DFT (r2SCAN) predicts that tetragonal CsLiZnTe2 [I-4m2] has an elastic Debye temperature of 181.6 K.

PBEsol+DMFT predicts that Cr5Co [Cmmm] (on the lattice of V5Co) has a largest lasting moment of a d shell in the paramagnet of 0.989 μB, a largest instantaneous moment of a d shell of 2.215 μB and a mass enhancement of the quasiparticles of 2.198.

mBJ predicts that orthorhombic cadmium titanium oxide [Pnma] has an onset of strong absorption (10 per μm) of 3.501 eV, a reflectance at 589 nm of 17.30 %, a refractive index at 589 nm of 2.424, an extinction coefficient at 589 nm of 0.000, a refractive index at 193 nm of 1.818 and an extinction coefficient at 193 nm of 1.215.

SevenNet-0 (machine-learned potential) predicts that hexagonal CaAuBi [P63/mmc] has a shear modulus (Hill average) of 9.45 GPa, a Young's modulus (Hill average) of 26.57 GPa, an elastic constant C11 of 81.57 GPa, an elastic constant C12 of 70.27 GPa, an elastic constant C13 of 29.01 GPa and an elastic constant C33 of 47.80 GPa.